DFT results

TaN (space group P-6m2), Mn migration by the vacancy mechanism, on N's site, paired with a vacancy of N by RPBE on r2SCAN geometries (remark: not checked against measurements; activation energies built on it missed their lab check) => Em in the (001) plane 3.69 eV, maximum saddle-point energy of the dopant-moving jumps, with the lowest dopant–vacancy pair as zero 2.74 eV
zirconium (space group P63/mmc, no. 194), vacancy-mediated bismuth diffusion, on the Zr sublattice, in a pair with one Zr vacancy by r²SCAN (remark: not checked against measurements) => Em in the (001) plane 0.79 eV, upper-bound activation energy for migration in three dimensions 1.05 eV, maximum saddle-point energy of the dopant-moving jumps, with the lowest dopant–vacancy pair as zero 0.79 eV, solute–vacancy binding enthalpy at 0 K (positive when the pair is bound) 0.32 eV